Substitutional Pd on the Pt site in NiPtTi₂Si₂ in Pmn2₁ (site fraction 1/4) was studied in r2SCAN+SOC (remark: doubtful: the average over energy may be far from the value at the Fermi level itself, and can even change the other way), where its density of states within about 0.4 eV of the Fermi level equals 0.434 states/eV per atom. Within GGA-PBE, AgPt₄ in P-1 (remark: doubtful) is found to have a density of states within about 0.4 eV of the Fermi level of 1.151 states/eV per atom. V₆As₅P in P-62m was studied in LAK, where its density of states within about 0.4 eV of the Fermi level equals 0.646 states/eV per atom. Within GGA-PBE, osbornite (titanium(III) nitride) is found to have a density of states within about 0.4 eV of the Fermi level of 0.399 states/eV per atom. Within AM05, InNi₂Mg in I4/mmm is found to have a density of states within about 0.4 eV of the Fermi level of 0.586 states/eV per atom. Within GGA-PBEsol, Pb substituting for Sn (10-fold site) in ZrTiSn2 in Pmn21 (1 in 16) is found to have a density of states within about 0.4 eV of the Fermi level of 0.542 states/eV per atom. Substitutional C on the B site in AlMoB MAB phase in Cmcm (site fraction 1/10) was studied in GGA-PBEsol, where its density of states within about 0.4 eV of the Fermi level equals 0.245 states/eV per atom. ZrCo₂Si₂ in I4/mmm was studied in GGA-PBE, where its density of states within about 0.4 eV of the Fermi level equals 0.560 states/eV per atom. Within rVV10, As substituting for Te (site 2 of 4) in WTiMo2Te8 in Cm (1 in 16) is found to have a density of states within about 0.4 eV of the Fermi level of 0.419 states/eV per atom. Within r2SCAN+rVV10, LiBSTe in Pmm2 is found to have a density of states within about 0.4 eV of the Fermi level of 0.169 states/eV per atom. Within GFN1-xTB (tight binding), MoWNb₂S₈ in Pmm2 is found to have a density of states within about 0.4 eV of the Fermi level of 0.562 states/eV per atom. Within r2SCAN+D3(BJ)-ATM, substitutional B on the C site (site 3 of 4) in Sn₂Si₃C₄Ge in Cm (site fraction 1/12) is found to have a density of states within about 0.4 eV of the Fermi level of 0.046 states/eV per atom. Within GGA-PBE, B2 CuY is found to have a density of states within about 0.4 eV of the Fermi level of 0.728 states/eV per atom, a Drude plasma energy (mean over directions) of 5.066 eV and a resistivity times mean free path, ρλ (mean over directions) of 11.53 10⁻¹⁶ Ω m². As substituting for Ge in Sn5Ge3 in P-43m (1 in 12) was studied in GGA-PBEsol, where its density of states within about 0.4 eV of the Fermi level equals 0.138 states/eV per atom. Within GGA-PBE, a neutral missing Sb atom (site 1 of 4) in AlIn₅N₂Sb₄ in Pm (simulation box of 24 atoms) is found to have a density of states within about 0.4 eV of the Fermi level of 0.277 states/eV per atom. Within GGA-PBE, Nb₃TaAsP₃ in Cm is found to have a density of states within about 0.4 eV of the Fermi level of 0.260 states/eV per atom and an energy of mixing from Nb4AsP3 and Ta4AsP3 in the Cm structure of -0.201 meV/atom.